Relaxed structures from a DFT study of an O vacancy near the interface of SiO2 on the polar faces of Al0.25Ga0.75N

They can include metastable forms and reference structures, such as a clean host or a free molecule. Learned potentials proposed many of the starting structures, and made any amorphous part.

A periodic cell (Al20Ga59H6N75O72Si33, charge -2), relaxed in r2SCAN:
265
Lattice="11.4786 0 0 -0.4415 11.4701 0 0.8757 -0.6175 24.9292" pbc="T T T"
N 2.263 8.85 0.41
N 8.459 7.193 0.487
N 9.362 4.166 0.645
N 4.586 11.064 0.554
N 6.206 4.901 0.71
N 3.261 5.725 0.682
N 0.12 6.454 0.661
N 5.393 7.935 0.653
N 1.833 0.418 0.832
N 7.182 1.912 0.833
N 0.995 3.402 0.811
N 10.717 9.572 0.806
N 7.746 10.33 0.802
N 10.335 1.145 0.895
N 4.091 2.708 0.921
Ga 7.992 5.414 1.238
Ga 1.882 7.037 1.237
Ga 10.259 7.721 1.216
Ga 4.058 9.301 1.193
Ga 6.754 0.093 1.324
Ga 3.702 0.856 1.279
Ga 11.115 4.707 1.308
Ga 7.18 8.525 1.295
Al 1.012 10.071 1.26
Al 0.554 1.666 1.433
Ga 8.97 2.402 1.377
Ga 2.745 3.985 1.403
Al 4.982 6.179 1.352
Al 9.447 10.863 1.404
Ga 5.867 3.179 1.476
N 3.679 0.867 3.244
N 11.124 4.7 3.243
N 7.985 5.457 3.211
N 4.962 6.226 3.245
N 1.93 7.019 3.213
N 10.231 7.728 3.178
N 7.111 8.495 3.228
N 4.062 9.233 3.18
N 1.057 9.991 3.163
N 6.724 0.101 3.263
N 0.582 1.659 3.287
N 8.924 2.421 3.31
N 2.762 4.009 3.327
N 9.397 10.806 3.267
N 5.857 3.22 3.381
Al 5.374 7.995 3.849
Ga 10.735 9.511 3.837
Ga 1.905 0.339 3.855
Ga 10.275 1.138 3.898
Ga 7.157 1.888 3.942
Ga 4.07 2.663 3.936
Ga 0.986 3.452 3.929
Ga 9.348 4.224 3.904
Al 6.27 4.987 3.911
Al 3.217 5.756 3.893
Ga 0.121 6.489 3.855
Ga 8.469 7.23 3.87
Al 2.337 8.767 3.855
Ga 7.612 10.288 3.89
Ga 4.52 11.031 3.894
N 5.357 8.031 5.747
N 1.884 0.35 5.783
N 10.257 1.133 5.815
N 0.945 3.464 5.848
N 9.392 4.236 5.837
N 6.269 4.984 5.797
N 3.184 5.761 5.785
N 0.141 6.456 5.809
N 8.468 7.251 5.805
N 2.356 8.743 5.76
N 10.717 9.519 5.766
N 7.558 10.323 5.828
N 4.533 11.017 5.843
N 7.127 1.856 5.864
N 4.053 2.658 5.866
Al 6.696 0.103 6.449
Ga 0.561 1.637 6.437
Ga 8.918 2.421 6.424
Al 1.881 6.994 6.41
Ga 10.251 7.743 6.431
Al 4.084 9.261 6.44
Ga 1.006 10.031 6.429
Ga 9.373 10.794 6.408
Ga 3.636 0.847 6.485
Ga 5.832 3.201 6.492
Ga 2.727 3.974 6.473
Al 11.133 4.71 6.451
Ga 8.024 5.475 6.513
Ga 4.952 6.256 6.512
Ga 7.121 8.512 6.467
N 6.675 0.132 8.324
N 8.894 2.425 8.326
N 11.126 4.673 8.327
N 1.882 6.968 8.284
N 4.135 9.235 8.331
N 9.364 10.79 8.32
N 3.596 0.885 8.431
N 0.575 1.595 8.353
N 5.79 3.243 8.435
N 2.753 3.93 8.405
N 10.22 7.748 8.35
N 7.086 8.484 8.409
N 1.003 10.085 8.352
N 7.971 5.454 8.454
N 4.999 6.251 8.494
Ga 10.233 1.14 8.893
Ga 0.09 6.48 8.941
Ga 7.568 10.302 8.93
Al 1.839 0.347 9.038
Ga 7.139 1.918 9.007
Al 4.049 2.678 8.971
Ga 9.356 4.186 9.027
Ga 2.32 8.777 8.974
Ga 10.722 9.524 9.022
Ga 4.498 11.026 9.027
Ga 0.968 3.384 9.052
Ga 3.202 5.715 9.078
Ga 8.465 7.254 9.1
Al 5.383 8.016 9.149
Al 6.261 4.965 9.155
N 10.187 1.17 10.782
N 4.035 2.687 10.82
N 0.129 6.508 10.847
N 2.382 8.672 10.831
N 7.556 10.348 10.829
N 1.816 0.442 10.904
N 7.187 1.93 10.928
N 9.372 4.124 10.941
N 10.642 9.542 10.922
N 0.912 3.312 10.993
N 8.475 7.243 11.032
N 4.455 11.001 11.026
N 6.268 4.943 11.114
N 3.15 5.712 11.073
N 5.397 8.066 11.107
Ga 3.587 0.9 11.299
Al 1.843 7.018 11.27
Ga 9.352 10.835 11.251
Ga 6.693 0.151 11.536
Al 0.423 1.509 11.54
Al 8.934 2.376 11.549
Ga 11.156 4.712 11.501
Ga 5.776 3.092 11.6
Ga 2.684 3.867 11.681
Ga 8.12 5.435 11.697
Ga 10.276 7.79 11.693
Ga 7.239 8.615 11.692
Al 3.935 9.222 11.667
Ga 4.944 6.254 11.827
Ga 0.913 10.043 12.162
O 11.41 0.779 13.079
O 5.307 2.174 13.14
O 9.168 2.112 13.25
H 2.736 3.719 13.203
O 11.419 5.155 13.243
H 10.469 7.786 13.206
O 6.994 -0.002 13.291
O 3.339 8.927 13.287
O 7.939 9.207 13.329
O 8.723 5.327 13.416
O 5.019 6.226 13.677
Si 10.055 0.965 13.993
Si 7.705 10.648 14.064
Si 10.133 5.26 14.192
Si 5.389 2.378 14.727
Si 3.281 9.143 14.88
O 6.498 3.56 14.972
O 4.259 10.406 15.078
O 3.88 2.732 15.216
O 10.247 4 15.207
Si 4.39 6.325 15.156
O 10.21 6.537 15.234
O 3.142 5.262 15.272
O 10.679 1.461 15.433
O 3.801 7.776 15.535
O 6.959 10.45 15.527
O 1.28 3.24 15.616
O 5.876 1.16 15.674
Si 2.805 3.769 15.81
O 1.905 9.415 15.756
Si 11.188 2.927 15.929
Si 5.486 11.035 15.9
O 7.991 5.459 16.124
Si 7.334 3.962 16.282
O 5.435 6.163 16.417
Si 9.125 6.612 16.407
O 8.701 8.185 16.614
O 10.956 9.63 16.697
O 8.378 2.841 16.805
Si 1.035 9.352 17.116
O 3.065 3.806 17.395
Si 9.521 9.341 17.41
O 5.143 10.636 17.432
O 10.864 3.009 17.541
O 6.274 4.029 17.527
O 8.628 10.671 17.716
Si 5.845 5.553 17.863
O 9.707 6.196 17.869
O 1.116 7.933 17.957
Si 9.345 2.87 18.114
O 1.533 10.519 18.169
O 7.135 6.166 18.687
Si 3.236 4.609 18.757
O 4.554 5.558 18.828
O 9.934 8.847 18.907
Si 5.531 -0.396 18.97
O 9.191 1.513 18.966
O 1.96 5.57 18.971
Si 8.677 5.7 19.02
Si 8.599 0.02 19.057
O 4.576 0.911 19.145
O 8.885 4.09 19.102
O 7.026 0.076 19.328
Si 1.507 7.082 19.294
Si 1.766 -0.387 19.682
O 3.416 3.428 19.828
O 4.598 9.767 19.832
O 2.143 1.172 19.889
O 2.756 7.839 19.989
Si 3.617 1.852 20.065
O 11.278 10.841 20.126
Si 10.063 9.792 20.219
O 9.116 6.402 20.406
O 11.763 6.863 20.368
O 8.752 10.709 20.357
Si 3.381 9.145 20.707
O 2.24 10.289 20.755
Si 10.371 7.101 21.143
O 10.232 8.696 21.376
O 4.309 1.891 21.521
O 5.768 -0.256 22.078
O 3.673 8.703 22.255
Si 5.231 1.156 22.594
O 10.226 6.482 22.677
O 6.172 8.634 23.122
O 5.328 4.178 23.203
O 1.563 7.316 23.191
O 10.161 1.913 23.345
O 8.763 4.103 23.326
O 11.489 4.233 23.253
O 2.734 4.724 23.299
O 6.433 1.936 23.359
O 7.421 6.265 23.372
O 8.177 -0.553 23.531
O 1.526 0.893 23.455
O 4.691 6.604 23.495
O 8.743 8.344 23.514
Si 2.682 8.401 23.523
Ga 5.994 10.364 23.513
Ga 1.158 5.58 23.641
O 1.961 9.875 23.622
O 10.313 10.37 23.585
O 4.11 0.644 23.729
Ga 7.003 3.723 23.703
Si 8.973 6.766 23.681
Si 10.185 3.459 23.76
Si 4.186 5.081 23.812
Si 6.155 7.235 23.807
Ga 11.26 0.608 23.851
Si 2.683 -0.05 24.005
Si 8.841 9.871 23.963
H 8.015 1.267 24.738
H 1.901 2.774 24.715
H 11.541 9.043 24.714
H 5.059 2.142 24.838

A periodic cell (Al20Ga59H6N75O72Si33, charge -1, net moment 1 μB), relaxed in r2SCAN:
265
Lattice="11.4786 0 0 -0.4415 11.4701 0 0.8757 -0.6175 24.9292" pbc="T T T"
N 2.302 8.838 0.442
N 8.499 7.174 0.487
N 4.628 11.062 0.581
N 9.408 4.155 0.678
N 6.244 4.893 0.742
N 3.299 5.716 0.722
N 0.164 6.445 0.703
N 5.426 7.931 0.684
N 1.039 3.394 0.844
N 10.76 9.565 0.839
N 7.791 10.325 0.836
N 1.885 0.415 0.859
N 10.379 1.132 0.921
N 7.229 1.904 0.861
N 4.138 2.697 0.946
Ga 10.298 7.713 1.236
Ga 4.098 9.3 1.219
Ga 3.75 0.848 1.31
Ga 11.158 4.699 1.341
Ga 8.035 5.405 1.256
Ga 1.924 7.032 1.273
Ga 7.225 8.515 1.308
Al 1.058 10.066 1.283
Ga 6.797 0.084 1.35
Ga 9.018 2.392 1.405
Ga 2.791 3.973 1.432
Al 5.024 6.173 1.38
Al 9.491 10.855 1.436
Al 0.599 1.656 1.456
Ga 5.914 3.17 1.501
N 8.041 5.452 3.239
N 10.283 7.724 3.209
N 4.114 9.23 3.216
N 1.111 9.987 3.195
N 6.781 0.092 3.295
N 3.735 0.86 3.278
N 0.635 1.65 3.314
N 8.982 2.411 3.343
N 11.177 4.694 3.281
N 5.015 6.222 3.278
N 1.981 7.017 3.256
N 7.166 8.488 3.252
N 9.453 10.799 3.304
N 5.915 3.212 3.41
N 2.816 4.002 3.361
Ga 1.959 0.333 3.879
Ga 10.333 1.129 3.931
Ga 9.4 4.216 3.931
Al 6.327 4.982 3.93
Al 3.271 5.752 3.917
Ga 0.171 6.485 3.882
Ga 8.523 7.226 3.896
Al 5.431 7.993 3.871
Al 2.392 8.765 3.888
Ga 10.792 9.505 3.866
Ga 7.668 10.278 3.918
Ga 4.579 11.025 3.922
Ga 7.217 1.879 3.967
Ga 4.129 2.657 3.955
Ga 1.038 3.441 3.952
N 1.952 0.348 5.816
N 6.336 4.983 5.823
N 3.245 5.762 5.816
N 0.198 6.455 5.849
N 8.534 7.251 5.841
N 5.423 8.034 5.778
N 2.419 8.745 5.809
N 10.789 9.517 5.806
N 10.33 1.123 5.856
N 7.198 1.848 5.894
N 4.122 2.655 5.89
N 1.004 3.453 5.876
N 9.453 4.226 5.871
N 7.63 10.316 5.865
N 4.605 11.014 5.881
Al 1.939 6.99 6.43
Ga 9.442 10.788 6.446
Al 6.772 0.097 6.483
Ga 3.708 0.845 6.497
Ga 0.63 1.629 6.476
Ga 8.989 2.406 6.458
Ga 5.907 3.195 6.501
Ga 2.788 3.966 6.473
Al 11.194 4.701 6.468
Ga 8.092 5.473 6.535
Ga 5.022 6.258 6.522
Ga 10.313 7.748 6.466
Ga 7.187 8.511 6.503
Al 4.155 9.262 6.467
Ga 1.071 10.041 6.462
N 11.197 4.666 8.349
N 1.943 6.97 8.325
N 6.764 0.124 8.365
N 3.685 0.892 8.448
N 0.673 1.583 8.404
N 8.982 2.396 8.365
N 5.873 3.24 8.448
N 2.817 3.927 8.405
N 10.288 7.769 8.402
N 4.2 9.241 8.381
N 1.09 10.107 8.414
N 9.451 10.775 8.365
N 8.05 5.455 8.485
N 5.074 6.262 8.515
N 7.15 8.483 8.454
Ga 2.396 8.77 8.929
Ga 10.325 1.11 8.971
Ga 7.22 1.913 9.034
Al 4.127 2.684 8.956
Ga 9.427 4.164 9.04
Ga 3.286 5.695 9.049
Ga 0.131 6.467 8.953
Ga 7.667 10.296 8.998
Al 1.965 0.379 9.071
Ga 1.038 3.381 9.072
Al 6.333 4.961 9.15
Ga 8.528 7.26 9.132
Ga 10.79 9.546 9.072
Ga 4.585 11.055 9.059
Al 5.452 8.027 9.187
N 10.321 1.152 10.836
N 4.095 2.735 10.789
N 9.439 4.106 10.95
N 0.175 6.479 10.871
N 2.387 8.691 10.859
N 7.677 10.308 10.876
N 1.995 0.398 11.025
N 7.262 1.925 10.973
N 1.004 3.289 11.022
N 3.22 5.731 11.032
N 10.855 9.566 11.021
N 4.552 11.037 11.05
N 6.327 4.942 11.107
N 8.553 7.268 11.078
Al 1.89 6.961 11.198
N 5.382 8.099 11.196
Ga 3.811 1.009 11.532
Ga 11.21 4.666 11.531
Ga 6.839 0.115 11.568
Al 0.512 1.499 11.635
Al 9.04 2.344 11.571
Ga 5.835 3.083 11.58
Ga 1.171 10.05 11.573
Ga 9.451 10.851 11.629
Ga 2.758 3.895 11.668
Ga 8.177 5.423 11.669
Ga 10.363 7.773 11.741
Al 3.96 9.346 11.675
Ga 4.997 6.233 11.815
Ga 7.29 8.627 11.77
O 5.059 1.964 13.033
O 2.66 9.74 13.113
O 11.604 0.778 13.206
H 2.83 3.813 13.187
H 10.64 7.859 13.248
O 7.066 0.038 13.339
O 9.289 2.054 13.258
O 11.393 5.133 13.272
O 8.688 5.264 13.391
O 7.796 9.126 13.481
O 4.991 6.033 13.645
Si 10.126 0.864 14.007
Si 10.084 5.22 14.191
Si 7.725 10.63 14.151
Si 5.195 2.26 14.64
O 3.265 7.691 14.63
Si 3.006 9.277 14.675
O 6.374 3.402 14.761
O 4.401 10.039 14.873
Si 4.134 6.355 14.97
O 3.724 2.72 15.139
O 10.131 3.974 15.21
O 10.104 6.531 15.185
O 2.989 5.231 15.264
O 10.619 1.412 15.489
O 5.575 1.011 15.575
O 6.909 10.485 15.603
O 1.139 3.226 15.652
Si 2.667 3.738 15.811
O 1.907 9.549 15.835
Si 5.372 10.905 15.839
O 7.747 5.575 15.901
Si 11.049 2.901 15.965
Si 7.115 4.057 16.055
O 5.041 6.586 16.34
Si 8.95 6.65 16.288
O 8.634 8.244 16.53
O 10.93 9.627 16.635
O 8.118 2.989 16.737
O 5.911 4.257 17.133
Si 0.975 9.383 17.162
Si 9.48 9.375 17.338
O 4.826 10.546 17.323
O 2.941 3.757 17.387
O 10.621 3.039 17.549
O 8.639 10.735 17.621
Si 5.581 5.752 17.658
O 9.466 6.163 17.748
O 1.084 7.924 17.913
Si 9.073 2.946 18.057
O 1.422 10.525 18.248
O 6.91 6.254 18.498
Si 3.115 4.592 18.735
O 4.372 5.619 18.715
O 9.889 8.899 18.843
Si 8.467 0.023 18.935
O 8.873 1.574 18.871
Si 8.425 5.756 18.921
Si 4.912 10.998 18.868
O 1.814 5.525 18.975
O 6.889 -0.096 19.114
O 4.481 0.884 19.099
O 8.583 4.144 19.059
Si 1.381 7.054 19.274
Si 1.673 -0.385 19.771
O 3.383 3.421 19.807
O 4.438 9.727 19.783
O 2.1 1.161 19.98
O 2.609 7.792 20.022
Si 3.584 1.843 20.068
Si 9.942 9.832 20.177
O 11.176 10.869 20.194
O 8.899 6.476 20.287
O 11.573 6.885 20.269
O 8.636 10.763 20.254
Si 3.267 9.097 20.714
O 2.129 10.243 20.818
Si 10.18 7.116 21.049
O 10.029 8.708 21.318
O 4.356 1.886 21.485
O 5.797 -0.267 22.078
O 3.653 8.656 22.238
Si 5.261 1.153 22.581
O 10.106 6.454 22.561
O 5.351 4.172 23.238
O 1.56 7.315 23.237
O 6.159 8.633 23.155
O 11.488 4.278 23.277
O 2.759 4.704 23.342
O 6.462 1.93 23.354
O 10.213 1.915 23.372
O 8.787 4.097 23.374
O 7.407 6.251 23.395
O 1.559 0.878 23.486
O 4.692 6.601 23.535
Si 2.706 8.381 23.547
Ga 6.027 10.371 23.524
O 8.214 -0.565 23.556
O 8.743 8.327 23.567
O 10.348 10.348 23.604
O 4.14 0.656 23.724
Ga 7.026 3.711 23.727
Ga 1.196 5.575 23.681
Si 8.964 6.741 23.677
O 2.015 9.866 23.663
Si 10.217 3.459 23.792
Si 6.158 7.234 23.838
Ga 11.293 0.59 23.873
Si 4.211 5.071 23.851
Si 2.728 -0.053 24.028
Si 8.876 9.857 23.993
H 1.946 2.769 24.748
H 11.582 9.039 24.747
H 8.066 1.258 24.765
H 5.101 2.123 24.862

A periodic cell (Al20Ga59H6N75O72Si33), relaxed in r2SCAN:
265
Lattice="11.4786 0 0 -0.4415 11.4701 0 0.8757 -0.6175 24.9292" pbc="T T T"
N 2.3 8.842 0.449
N 8.496 7.179 0.494
N 4.627 11.067 0.584
N 9.405 4.16 0.686
N 6.242 4.899 0.748
N 3.297 5.722 0.726
N 0.162 6.45 0.71
N 5.424 7.938 0.689
N 1.038 3.399 0.849
N 10.758 9.569 0.847
N 7.79 10.331 0.843
N 1.884 0.419 0.867
N 10.377 1.136 0.929
N 7.227 1.91 0.868
N 4.136 2.702 0.951
Ga 10.296 7.717 1.237
Ga 4.097 9.306 1.219
Ga 6.795 0.089 1.349
Ga 3.75 0.854 1.309
Ga 11.157 4.703 1.341
Ga 8.033 5.41 1.257
Ga 1.923 7.037 1.274
Ga 7.223 8.521 1.308
Al 1.056 10.07 1.284
Ga 9.017 2.396 1.407
Ga 2.79 3.979 1.431
Al 5.023 6.18 1.382
Al 9.489 10.86 1.441
Al 0.598 1.661 1.458
Ga 5.912 3.177 1.504
N 8.04 5.461 3.245
N 10.282 7.73 3.216
N 4.115 9.237 3.224
N 1.111 9.992 3.201
N 6.78 0.097 3.3
N 3.736 0.865 3.284
N 0.635 1.655 3.321
N 11.177 4.7 3.285
N 5.014 6.23 3.284
N 1.981 7.023 3.261
N 7.166 8.495 3.257
N 9.453 10.805 3.313
N 8.98 2.417 3.351
N 5.913 3.219 3.416
N 2.816 4.008 3.364
Ga 1.96 0.338 3.874
Ga 10.333 1.136 3.929
Ga 1.039 3.448 3.947
Ga 9.399 4.225 3.924
Al 6.326 4.989 3.928
Al 3.272 5.758 3.915
Ga 0.172 6.49 3.878
Ga 8.521 7.234 3.896
Al 5.433 8 3.872
Al 2.393 8.771 3.886
Ga 10.793 9.51 3.864
Ga 7.667 10.284 3.916
Ga 4.58 11.032 3.922
Ga 7.213 1.883 3.965
Ga 4.127 2.663 3.953
N 1.954 0.352 5.818
N 6.335 4.99 5.825
N 3.247 5.768 5.82
N 8.531 7.263 5.849
N 5.429 8.043 5.787
N 2.422 8.75 5.814
N 10.792 9.523 5.812
N 10.33 1.131 5.865
N 7.192 1.852 5.898
N 4.119 2.662 5.895
N 1.006 3.46 5.877
N 9.452 4.239 5.87
N 0.2 6.46 5.853
N 7.632 10.325 5.873
N 4.608 11.022 5.891
Ga 8.98 2.422 6.435
Al 1.941 6.995 6.426
Ga 9.443 10.792 6.436
Al 6.775 0.102 6.487
Ga 3.709 0.851 6.492
Ga 0.638 1.637 6.462
Ga 5.903 3.203 6.492
Ga 2.787 3.973 6.47
Al 11.195 4.706 6.462
Ga 8.09 5.484 6.526
Ga 5.023 6.267 6.515
Ga 10.315 7.75 6.455
Ga 7.19 8.525 6.509
Al 4.158 9.269 6.464
Ga 1.076 10.046 6.453
N 8.966 2.42 8.347
N 1.947 6.974 8.327
N 6.774 0.123 8.383
N 0.679 1.59 8.401
N 5.867 3.249 8.447
N 2.812 3.933 8.41
N 11.199 4.668 8.351
N 10.294 7.77 8.399
N 4.206 9.247 8.383
N 1.099 10.11 8.418
N 9.463 10.783 8.369
N 3.683 0.896 8.454
N 8.047 5.471 8.483
N 5.076 6.274 8.517
N 7.159 8.51 8.48
Ga 10.319 1.145 8.894
Ga 0.138 6.469 8.944
Ga 2.405 8.77 8.924
Ga 7.21 1.927 9.019
Al 4.122 2.691 8.952
Ga 9.422 4.182 9.023
Ga 3.29 5.7 9.044
Ga 10.809 9.537 9.037
Ga 7.686 10.315 9.015
Ga 4.581 11.06 9.049
Al 1.966 0.381 9.069
Ga 1.038 3.385 9.069
Al 6.331 4.971 9.141
Ga 8.534 7.268 9.126
Al 5.457 8.035 9.182
N 10.289 1.199 10.765
N 4.084 2.74 10.787
N 9.431 4.121 10.939
N 0.18 6.482 10.866
N 2.401 8.688 10.858
N 7.763 10.358 10.937
N 7.244 1.937 10.966
N 0.984 3.268 11.04
N 3.224 5.729 11.034
N 10.874 9.559 11.008
N 4.554 11.042 11.044
N 1.976 0.396 11.056
N 6.324 4.951 11.102
N 8.563 7.279 11.077
Al 1.897 6.959 11.194
N 5.406 8.12 11.202
Ga 9.57 10.897 11.437
Ga 3.816 1.017 11.538
Al 9.009 2.376 11.535
Ga 11.204 4.672 11.522
Ga 6.83 0.138 11.562
Al 0.468 1.469 11.583
Ga 5.819 3.1 11.575
Ga 1.196 10.031 11.597
Ga 2.751 3.894 11.671
Ga 8.167 5.434 11.66
Ga 10.37 7.757 11.74
Al 3.972 9.35 11.672
Ga 5.001 6.241 11.816
Ga 7.315 8.632 11.769
O 11.223 0.345 12.981
O 5.048 1.958 13.027
O 2.623 9.748 13.111
O 9.241 2.01 13.215
H 2.814 3.805 13.19
H 10.656 7.882 13.244
O 6.976 -0.02 13.336
O 11.386 5.139 13.261
O 8.68 5.271 13.379
O 7.873 9.153 13.465
O 5.004 6.047 13.643
Si 9.972 0.811 14.033
Si 10.074 5.219 14.179
Si 7.633 10.607 14.168
Si 5.186 2.261 14.636
O 3.27 7.698 14.612
O 6.37 3.4 14.738
Si 2.974 9.277 14.677
O 4.357 10.066 14.865
Si 4.14 6.363 14.967
O 3.716 2.718 15.132
O 10.113 3.936 15.158
O 2.996 5.237 15.249
O 10.107 6.512 15.188
O 10.711 1.397 15.363
O 5.577 1.02 15.579
O 1.141 3.234 15.607
O 6.856 10.461 15.614
Si 2.669 3.749 15.802
O 1.878 9.538 15.832
Si 11.059 2.896 15.918
O 7.751 5.561 15.89
Si 5.317 10.911 15.856
Si 7.107 4.05 16.041
O 5.043 6.587 16.337
Si 8.946 6.639 16.287
O 8.623 8.233 16.514
O 10.912 9.619 16.631
O 8.11 2.966 16.704
O 5.9 4.249 17.112
Si 0.955 9.377 17.171
Si 9.466 9.358 17.337
O 4.768 10.548 17.329
O 2.916 3.761 17.378
O 10.611 2.981 17.49
O 8.623 10.722 17.598
Si 5.575 5.741 17.655
O 9.467 6.159 17.744
O 1.069 7.921 17.919
Si 9.066 2.921 18.026
O 1.401 10.527 18.245
O 6.91 6.231 18.49
Si 3.099 4.587 18.735
O 4.364 5.606 18.705
O 8.864 1.555 18.843
O 9.866 8.885 18.84
Si 8.449 0.007 18.918
Si 8.427 5.738 18.915
Si 4.886 10.996 18.879
O 8.595 4.124 19.023
O 1.801 5.523 18.972
O 6.87 -0.105 19.08
O 4.464 0.884 19.113
Si 1.371 7.05 19.281
Si 1.653 -0.392 19.775
O 3.361 3.414 19.801
O 4.425 9.723 19.791
O 2.08 1.153 19.99
O 2.605 7.782 20.023
Si 3.562 1.839 20.083
Si 9.92 9.82 20.176
O 8.611 10.75 20.237
O 11.153 10.856 20.189
O 8.898 6.445 20.286
O 11.564 6.885 20.276
Si 3.253 9.09 20.72
O 2.108 10.229 20.816
Si 10.168 7.105 21.054
O 10 8.697 21.314
O 4.335 1.891 21.498
O 5.796 -0.254 22.074
O 3.644 8.658 22.243
Si 5.253 1.16 22.586
O 10.098 6.452 22.567
O 5.349 4.18 23.24
O 1.552 7.319 23.245
O 6.154 8.639 23.156
O 11.485 4.281 23.284
O 2.757 4.708 23.347
O 6.453 1.937 23.36
O 10.208 1.917 23.381
O 8.784 4.101 23.382
O 7.402 6.255 23.401
O 1.558 0.883 23.495
O 4.686 6.609 23.541
Ga 6.025 10.379 23.519
O 8.212 -0.56 23.563
O 8.739 8.331 23.577
Si 2.701 8.383 23.554
O 10.347 10.35 23.608
O 4.141 0.652 23.733
Ga 7.022 3.717 23.729
Ga 1.193 5.578 23.684
Si 8.959 6.744 23.684
O 2.01 9.868 23.673
Si 10.214 3.462 23.797
Si 6.154 7.24 23.84
Ga 11.291 0.593 23.877
Si 4.208 5.077 23.853
Si 2.726 -0.051 24.035
Si 8.874 9.861 23.998
H 8.065 1.266 24.771
H 1.945 2.773 24.753
H 11.578 9.044 24.755
H 5.103 2.129 24.867
